Cs2OsCl2F4 in Fmmm
functional: r2SCAN+rVV10
shortest Os–F bond length: 1.91 angstrom
shortest Os–Cl bond length: 2.34 angstrom
shortest Cs–F bond length: 3.20 angstrom

CaAl2P2 in P63/mmc
functional: r2SCAN
shortest Al–P bond length: 2.43 angstrom
shortest Ca–P bond length: 2.92 angstrom

C14H14N4O3 in P-1
functional: r2SCAN+rVV10
shortest H–N bond length: 1.02 angstrom
shortest C–H bond length: 1.08 angstrom
shortest O–N bond length: 1.23 angstrom
NN N–N separation: 1.27 angstrom
shortest C–O bond length: 1.36 angstrom
NN C–C separation: 1.38 angstrom

TaW4Mo in P-3m1
functional: r2SCAN
NN W–W separation: 2.74 angstrom
shortest Ta–Mo bond length: 2.75 angstrom